First-principles data

Formula & Case & Functional & Remark & Result \\
\hline
gaseous HfCl & name: hafnium monochloride & ωB97M-V//ωB97X-D3(BJ) & not a one-electron transition, so may not be a spectrum's first strong band & energy change on structural relaxation of the anion after vertical electron attachment -0.09 eV \\
methylated a-SiO2 slab modeling SiOCH, bearing 2.8 Si-CH3 groups and 1.4 OH groups per nm² & reaction O-[C3H9Si]* + TiBr4 → O-TiBr3* + [C3H9Si]Br at a full inhibitor layer of (dimethylamino)trimethylsilane (bound by SiMe3(NMe2) + H* → SiC3H9* + C2H7N; 0.7 per nm²), supercell area of 1.45 nm² & r2SCAN+rVV10 & one patch of a glass that a learned potential made; the slab may have a lower form & partial charge of the reacting O atom at the transition state from Bader analysis -1.54 e; partial charge of the reacting Si atom at the transition state from Bader analysis 2.83 e; partial charge of the reacting Ti atom at the transition state from Bader analysis 1.97 e; partial charge of the reacting Br atom at the transition state from Bader analysis -0.56 e \\